Calculated properties

[rev-vdW-DF2 with HSE06 band edges] MgZnSe2 [P-4m2], interstitial Al, an ordered alloy, with the pure elements as reservoirs (remark: a lower state may be missing; an unsure finite-size correction; not checked against measurements): formation energy with Fermi level in mid gap = 1.94 eV, most stable charge with Fermi level in mid gap = 3 e
[r2SCAN+rVV10 with HSE06 band edges] BiSbTe3 [P2/m, #10], W at an interstitial site, ordered alloy, elemental reference states for all atomic chemical potentials (remark: an unsure finite-size correction; a lower state may be missing; not checked against measurements): formation energy with Fermi level in mid gap = 2.90 eV, most stable charge with Fermi level in mid gap = 2 e
[rev-vdW-DF2 with HSE06 band edges] wurtzite CdSe [P63mc], Ni on Cd's site, with the pure elements as reservoirs (remark: not checked against measurements): formation energy with Fermi level in mid gap = 1.58 eV, most stable charge with Fermi level in mid gap = 0.00 e
[rev-vdW-DF2 with HSE06 band edges] alpha-GeTe [R3m, #160], Pt at an interstitial site, Δμ_i = 0 for all elements, relative to the elemental phases (remark: a lower state may be missing; not checked against measurements): formation energy with Fermi level in mid gap = 0.83 eV
[r2SCAN+rVV10 with HSE06 band edges] AlGaSb2 [P-4m2, #115], substitutional Ba impurity at the Al site, ordered alloy, elemental reference states for all atomic chemical potentials (remark: not converged with the cell's size; not checked against measurements): formation energy with Fermi level in mid gap = 0.92 eV, most stable charge with Fermi level in mid gap = -1 e
[rev-vdW-DF2 with HSE06 band edges] zinc blende ZnS, Co at an interstitial site, Δμ_i = 0 for all elements, relative to the elemental phases (remark: a lower state may be missing; not checked against measurements): formation energy with Fermi level in mid gap = 2.58 eV, most stable charge with Fermi level in mid gap = 1 e
[r2SCAN+rVV10 with HSE06 band edges] Mg3CdTe4 [P-43m], interstitial Ag, an ordered alloy, with the pure elements as reservoirs (remark: a lower state may be missing; not checked against measurements): formation energy with Fermi level in mid gap = 0.82 eV, most stable charge with Fermi level in mid gap = 1 e
[rev-vdW-DF2 with HSE06 band edges] rock-salt PbSe [Fm-3m], interstitial Pd, with the pure elements as reservoirs (remark: a lower state may be missing; not checked against measurements): formation energy with Fermi level in mid gap = 0.80 eV, most stable charge with Fermi level in mid gap = 0.00 e
[HSE06] Al3GaP4 [P-43m, #215], substitutional Cr impurity at the Ga site, ordered alloy, elemental reference states for all atomic chemical potentials (remark: a hybrid suits this metal reservoir poorly; not checked against measurements): formation energy with Fermi level in mid gap = 1.50 eV, most stable charge with Fermi level in mid gap = 0.00 e, formation energy with Fermi level at valence band top (charge +1) = 1.09 eV, formation energy with Fermi level at valence band top (charge 0) = 1.50 eV, formation energy with Fermi level at valence band top (charge -1) = 2.75 eV, formation energy with Fermi level at valence band top (charge -2) = 5.03 eV
[rev-vdW-DF2 with HSE06 band edges] Ge4Se3S [P-1, #2], substitutional Si impurity at the Se site, ordered alloy, Wyckoff site 2i with 3 Ge neighbors at an average distance of 2.57 Å, chemical potentials of the pure elements (remark: not checked against measurements): formation energy with Fermi level in mid gap = 2.25 eV, most stable charge with Fermi level in mid gap = -2 e
[r2SCAN with HSE06 band edges] Ta3N5 [Cmcm, #63], Ag at an interstitial site, Δμ_i = 0 for all elements, relative to the elemental phases (remark: a lower state may be missing; not checked against measurements): formation energy with Fermi level in mid gap = 0.98 eV, most stable charge with Fermi level in mid gap = 1 e
[r2SCAN+rVV10 with HSE06 band edges] orthorhombic Sb2Se3 [Pnma], Mg on Sb's site, on the 4c site with 6 Se neighbours at a mean 2.95 Å, with the pure elements as reservoirs (remark: not checked against measurements): formation energy with Fermi level in mid gap = -1.78 eV, most stable charge with Fermi level in mid gap = -1 e
[r2SCAN with HSE06 band edges] cubic TiSrO3 [Pm-3m, #221], substitutional Re impurity at the Sr site, Δμ_i = 0 for all elements, relative to the elemental phases (remark: not checked against measurements): formation energy with Fermi level in mid gap = 4.21 eV, most stable charge with Fermi level in mid gap = 4 e
[r2SCAN+rVV10 with HSE06 band edges] 2H-MoTe2 [P63/mmc], interstitial Ti, with the pure elements as reservoirs (remark: a lower state may be missing; not checked against measurements): formation energy with Fermi level in mid gap = 0.64 eV, most stable charge with Fermi level in mid gap = 0.00 e
[HSE06] Aurivillius-phase SrBi2Ta2O9 [Cmc21], Gd on Ta's site, with the pure elements as reservoirs (remark: a hybrid suits this metal reservoir poorly; the guest's 4f shell is frozen; not checked against measurements): formation energy with Fermi level in mid gap = 2.57 eV, most stable charge with Fermi level in mid gap = -2 e, formation energy with Fermi level at valence band top (charge 0) = 3.87 eV, formation energy with Fermi level at valence band top (charge -2) = 6.33 eV
[HSE06] luzonite Ga3AlAs4 [P-43m], Cd on Al's site, an ordered alloy, with the pure elements as reservoirs (remark: not checked against measurements): formation energy with Fermi level in mid gap = 1.30 eV, most stable charge with Fermi level in mid gap = -1 e, formation energy with Fermi level at valence band top (charge 0) = 1.90 eV, formation energy with Fermi level at valence band top (charge -1) = 2.13 eV
[r2SCAN with HSE06 band edges] tetragonal TiPbO3 [P4mm, #99], Au at an interstitial site, Δμ_i = 0 for all elements, relative to the elemental phases (remark: a lower state may be missing; not checked against measurements): formation energy with Fermi level in mid gap = 4.46 eV, most stable charge with Fermi level in mid gap = 1 e
[rev-vdW-DF2 with HSE06 band edges] wurtzite InN [P6_3mc, #186], substitutional Er impurity at the In site, Δμ_i = 0 for all elements, relative to the elemental phases (remark: an unsure finite-size correction; the guest's 4f shell is frozen; not checked against measurements): formation energy with Fermi level in mid gap = -3.05 eV, most stable charge with Fermi level in mid gap = 0.00 e
[HSE06] Zn3MgSe4 [P-43m, #215], substitutional Y impurity at the Mg site, ordered alloy, elemental reference states for all atomic chemical potentials (remark: a hybrid suits this metal reservoir poorly; not checked against measurements): formation energy with Fermi level in mid gap = -0.93 eV, most stable charge with Fermi level in mid gap = 1 e, formation energy with Fermi level at valence band top (charge +1) = -2.25 eV
[r2SCAN+rVV10 with HSE06 band edges] 3R-MoS2 [R3m, #160], Ag at an interstitial site, Δμ_i = 0 for all elements, relative to the elemental phases (remark: a lower state may be missing; not checked against measurements): formation energy with Fermi level in mid gap = 1.77 eV, most stable charge with Fermi level in mid gap = 1 e
[HSE06] ZnTe [F-43m, #216], Ar at an interstitial site, Δμ_i = 0 for all elements, relative to the elemental phases (remark: a lower state may be missing; not checked against measurements): formation energy with Fermi level in mid gap = 3.24 eV, most stable charge with Fermi level in mid gap = 0.00 e, formation energy with Fermi level at valence band top (charge 0) = 3.24 eV
[r2SCAN with HSE06 band edges] rhombohedral TiBaO3, Zn at an interstitial site, Δμ_i = 0 for all elements, relative to the elemental phases (remark: a lower state may be missing; not checked against measurements): formation energy with Fermi level in mid gap = 2.20 eV, most stable charge with Fermi level in mid gap = 2 e
[rev-vdW-DF2 with HSE06 band edges] Ge4SeS3 [P-1, #2], Li at an interstitial site, ordered alloy, elemental reference states for all atomic chemical potentials (remark: a lower state may be missing; not checked against measurements): formation energy with Fermi level in mid gap = -0.70 eV, most stable charge with Fermi level in mid gap = 1 e
[HSE06] YAG (Y3Al5O12) [Ia-3d], Ir on Al's site, on the 16a site with 6 O neighbours at a mean 1.92 Å, with the pure elements as reservoirs (remark: a hybrid suits this metal reservoir poorly; not checked against measurements): formation energy with Fermi level in mid gap = 6.79 eV, most stable charge with Fermi level in mid gap = 0.00 e, formation energy with Fermi level at valence band top (charge +3) = 2.44 eV, formation energy with Fermi level at valence band top (charge +2) = 2.79 eV, formation energy with Fermi level at valence band top (charge +1) = 4.18 eV, formation energy with Fermi level at valence band top (charge 0) = 6.79 eV